Calculated properties

DFT-PBEsol predicts that trigonal ordered Hg0.25Mg0.75S0.75Te0.25 (P3m1) has a VRH shear modulus G of 14.23 GPa, a modulus of elasticity (Hill average) of 39.03 GPa, an elastic tensor component C11 of 73.25 GPa, an elastic tensor component C12 of 43.68 GPa, an elastic tensor component C13 of 37.26 GPa and an elastic tensor component C33 of 74.25 GPa.

MACE-MPA-0 (machine-learned potential) predicts that Ca2ScAgS4 (P2/m) has a VRH shear modulus G of 27.40 GPa, a modulus of elasticity (Hill average) of 71.50 GPa, a Hill-averaged Poisson ratio of 0.305, a polycrystalline longitudinal sound velocity of 5.266 km/s, a polycrystalline shear wave velocity of 2.791 km/s and an elastic-constant Debye temperature T_D of 334.9 K.